DFT results

zinc-blende MgTe; HSE06+BSE; reflectance at 589 nm: 21.89 %; refractive index at 589 nm: 2.758
orthorhombic ordered In0.5Al1.5NSb (space group #35); r2SCAN meta-GGA; reflectance at 589 nm: 43.24 %; refractive index at 589 nm: 3.130; extinction coefficient at 589 nm: 2.236; refractive index at 193 nm: 1.447; extinction coefficient at 193 nm: 2.182
BaV2SnO6 (space group P4/mmm); r2SCAN meta-GGA; reflectance at 589 nm: 18.62 %; refractive index at 589 nm: 2.445; extinction coefficient at 589 nm: 0.386; refractive index at 193 nm: 2.079; extinction coefficient at 193 nm: 1.662
trigonal VTi2Si3C6 (space group #156), +2% uniaxial strain along [11-20]; OFR2; reflectance at 589 nm: 40.34 %; refractive index at 589 nm: 4.177; extinction coefficient at 589 nm: 1.099; refractive index at 193 nm: 1.989; extinction coefficient at 193 nm: 1.782